DFT results

Formula	Symmetry	Case	Theory	Calculated band gap [eV]	experiment
zinc-blende CdS	F-43m	at 2 GPa	PBEsol	1.06	CdS (zincblende, F-43m) at ambient pressure: band gap = 2.4 eV (300 K, direct)
CaAlSiH	P3m1, #156	-	HSE06@PBE	0.77	-
ZnTe	F-43m	-0.8% biaxial strain in the (001) plane	PBE	1.35	unstrained ZnTe (cubic, F-43m): band gap = 2.2 eV (298 K)
HfVNb2N4	P-6m2, #187	-	LDA	0.00	-